SrPtCl6 in R-3m was studied in r2SCAN+D3(BJ), where its energy of formation equals -1.5 eV/atom.
rhombohedral Y2AsTe in No. 166 was studied in r2SCAN+SOC (remark: doubtful: it includes the strain energy of another functional's geometry), where its energy of formation equals -1.8 eV/atom.
trigonal Sc2C in No. 164 (at 4 GPa) was studied in AM05, where its reflectance at 589 nm equals 39.01 %, its refractive index at 589 nm equals 2.515, its extinction coefficient at 589 nm equals 2.035, its refractive index at 193 nm equals 1.679 and its extinction coefficient at 193 nm equals 1.964.
hexagonal Sc3O in No. 182 was studied in PBEsol, where its volume equals 17 Å³/atom.
cubic HfZrIr6B in No. 216 (biaxial ε∥ = +3%, (001) plane) was studied in r2SCAN, where its density of states within about 0.2 eV of the Fermi level equals 0.396 states/eV per atom, its energy relative to the unstrained cell equals 39.09 meV/atom and its mean in-plane stress, positive in tension equals 13.39 GPa.
Within LDA, L12 VPd3 (moments at tetrahedral angles) is found to have a density of states within about 0.4 eV of the Fermi level of 1.245 states/eV per atom, a largest spin moment on one atom of 1.078 μB and an energy relative to the parallel start of 78.59 meV per V atom.
Within PBEsol, trigonal Pb3Mn5S8 in No. 156 (remark: not the ground state) is found to have a volume of 25 Å³/atom.
CrRu8 in I4/mmm was studied in r2SCAN, where its energy of formation equals 0.2 eV/atom.
Within LAK, tetragonal NbGeAs in No. 129 is found to have an energy of formation of -0.4 eV/atom.
orthorhombic ordered AlTe0.5Se0.5 in No. 46 was studied in PET-MAD-S 1.6 (machine-learned potential) (remark: doubtful: it relaxed to a cell whose proportions differ from the given one's by over 8%), where its energy of formation equals -0.3 eV/atom.
Within PBEsol, monoclinic TiSn3S4Te4 in No. 5 (biaxial ε∥ = -0.75%, (100) plane) is found to have a density of states within about 0.4 eV of the Fermi level of 0.408 states/eV per atom, an energy relative to the unstrained cell of 0.454 meV/atom and a mean in-plane stress, positive in tension of -0.292 GPa.
monoclinic Pb4AtI7 in No. 8 was studied in SCAN+rVV10 (remark: doubtful: it includes the strain energy of another functional's geometry), where its energy of formation equals -0.9 eV/atom.
Within PET-OMat-S (machine-learned potential), Ti2Se3Te in P3m1 (remark: doubtful: it includes the strain energy of another functional's geometry) is found to have an energy of formation of -0.9 eV/atom.
Within PBEsol, NaCdF3 in R3c (on the lattice of NaHgF3) is found to have an elastic constant C33 of 59.97 GPa, an elastic constant C44 of 23.95 GPa, a Poisson's ratio (Hill average) of 0.299, a longitudinal speed of sound in a polycrystal of 4.162 km/s, a transverse speed of sound in a polycrystal of 2.229 km/s and an elastic Debye temperature of 300.2 K.
Within LDA, AgCu2Al4 in R-3m (at 8 GPa) is found to have a density of states within about 0.2 eV of the Fermi level of 0.270 states/eV per atom.
Within AM05, tetragonal TiMoRu2 in No. 123 ((100) in-plane biaxial strain of +1.6%, no out-of-plane cell relaxation) (remark: doubtful: the average over energy may be far from the value at the Fermi level itself, and can even change the other way) is found to have a density of states within about 0.2 eV of the Fermi level of 0.798 states/eV per atom.
Within MACE-MPA-0+D3(BJ) (machine-learned potential), monoclinic KLiTeBr4Cl2 in No. 5 is found to have an energy of formation of -1.3 eV/atom.
monoclinic Ag5Ga3 in No. 12 was studied in HSE06, where its volume equals 17 Å³/atom.
tetragonal Lu2Ni3MnGe4 in No. 115 was studied in r2SCAN, where its density of states within about 0.2 eV of the Fermi level equals 0.439 states/eV per atom, its spin polarisation near the Fermi level equals 7.32 % and its largest spin moment on one atom equals 3.499 μB.
Within PBEsol+SOC, WRu2Zn in P4/mmm (on the lattice of WCo2Zn) is found to have a density of states within about 0.2 eV of the Fermi level of 0.882 states/eV per atom.
orthorhombic TiV2CrN4 in No. 74 (Imma configuration, 62% heteroatomic pairs) was studied in r2SCAN (remark: doubtful: it includes the strain energy of another functional's geometry), where its energy of formation equals -1.3 eV/atom.
Within HISS, tetragonal Mn5Si2Al in No. 139 (constrained to the Mn5Ga2Al lattice) is found to have a theoretical band gap of 0.0 eV.
When La2CoO4 (Cmce) is measured, the ordered moment is 2.9 μB (for Co). Within LDA, orthorhombic La2CoO4 in No. 64 is found to have a density of states within about 0.4 eV of the Fermi level of 0.361 states/eV per atom, a spin polarisation near the Fermi level of -58.68 % and a largest spin moment on one atom of 1.602 μB.
Within LDA, SrZnS2O8 in P-3 (remark: doubtful: it includes the strain energy of another functional's geometry) is found to have an energy of formation of -2.2 eV/atom.